First-principles data

We ran r2SCAN on CaCo<sub>2</sub>Si<sub>2</sub> (I4/mmm) (uniaxial strain ε = +2% along [110]) and found that its density of states within about 0.2 eV of the Fermi level is 0.386 states/eV per atom, its energy relative to the unstrained cell is 4.469 meV/atom and its uniaxial stress, positive in tension is 4.758 GPa.
We ran WC on Zr2PdSb3 (P-4m2) and found that its density of states within about 0.2 eV of the Fermi level is 0.548 states/eV per atom.
When ZrZn2Ga (Fm-3m) is calculated with r2SCAN, the density of states within about 0.2 eV of the Fermi level is 0.524 states/eV per atom, the mean Fermi velocity is 6.868 10⁵ m/s, the Drude plasma energy (mean over directions) is 6.818 eV and the resistivity times mean free path, ρλ (mean over directions) is 8.047 10⁻¹⁶ Ω m².
We ran r2SCAN on TiCo<sub>3</sub>B (Pm-3m) (lattice fixed to that of ZrCo<sub>3</sub>B) (remark: doubtful) and found that its density of states within about 0.2 eV of the Fermi level is 0.569 states/eV per atom, its spin polarisation near the Fermi level is 29.04 % and its largest spin moment on one atom is 1.296 μB.